First-principles data

TaMn₂ (#139) by vdW-DF-cx → density of states within about 0.2 eV of the Fermi energy 1.521 states/eV per atom, average Fermi velocity 2.390 10⁵ m/s